Compound, Space group, Method, Result
Rb4PtAsP, C2/m, r²SCAN, nearest-neighbor distance averaged over As atoms 2.357 Å; nearest-neighbor distance averaged over P atoms 2.221 Å
Al₄B₂N₂AsP₃, P1, HSE06, nearest-neighbor distance averaged over As atoms 2.125 Å
In₄Al₂B₂SbAs₇, Cm, r²SCAN, nearest-neighbor distance averaged over As atoms 2.263 Å; nearest-neighbor distance averaged over Sb atoms 2.303 Å